DFT results

Within r²SCAN-D4/SMD//B3LYP-D4 with no outer waters, the complex-formation equilibrium Cr(C$_6$H$_4$O$_2$)(H$_2$O)$_4$⁺ + C$_6$H$_4$O$_2$²⁻ = Cr(C$_6$H$_4$O$_2$)$_2$(H$_2$O)$_2$⁻ + 2 H$_2$O in aqueous medium (ligand, in any protonation state: catecholate) (remark: the same calculation in ωB97M-V/SMD missed its lab check; the method's mean absolute error on like measurements is 10.1 log units) is found to have a common logarithm of the equilibrium binding constant at 25 °C of 31.1.
Within ωB97M-V/SMD//B3LYP-D4 with no outer waters, the displacement of one H$_2$O from [Ag(C$_3$H$_4$N$_2$)(OH)] by C$_3$H$_3$N$_2$⁻ to yield [Ag(C$_3$H$_3$N$_2$)$_2$]⁻ in water (ligand, in any protonation state: pyrazole) (remark: this method missed its lab check; the method's mean absolute error on like measurements is 9.3 log units) is found to have a common logarithm of the equilibrium binding constant at 25 °C of 9.9 and a standard free energy of reaction (ΔG°_r, 25 °C) of -56.5 kJ/mol.